First-principles data

## the reaction MoF5* → MoF4* + F* on Si-terminated Mo3Si(110) precovered with 3.0 N(CH3)2 per nm², 1.35 nm² cell
rev-vdW-DF2 results
remark: the layer rearranges into a higher form than its reference, and a lower one may exist
molybdenum-fluorine distance in the activated complex (bond being broken): 2.77 angstrom
abs(ν_imag) at the TS, rigid slab: 108 cm^-1
net adsorbate charge at the transition state from Bader analysis: -1.75 e
ΔE_ZPE‡ for the forward reaction: -0.01 eV

## MoF6* dissociation to MoF5* + F* on O/Mo(110) with 10.7 O atoms/nm², supercell area of 1.12 nm²
rev-vdW-DF2 results
remark: the layer has a lower arrangement that the search missed; the layer rearranges into a higher form than its reference, and a lower one may exist
molybdenum-fluorine distance in the activated complex (bond being broken): 2.82 angstrom
abs(ν_imag) at the TS, rigid slab: 49 cm^-1
net adsorbate charge at the transition state from Bader analysis: -1.16 e
ΔE_ZPE‡ for the forward reaction: -0.01 eV